First-principles data

* GaN, Be–B complex (Be_{Ga}–B_{Ga}), charge 0, spin 1/2, about Cs symmetry, nucleus: Ga with 4 N at 1.94 to 1.98 Å, 4.02 Å from the atom with the most spin, mean of 2 alike: r2SCAN on HSE06 geometries (remark: the isotropic part lacks core polarization; in a test radical the isotropic part was over 25% off the all-electron value) isotropic ⁶⁹Ga hyperfine coupling a 1.93 MHz, axial ⁶⁹Ga hyperfine coupling b (A∥ = a + 2b) 2.85 MHz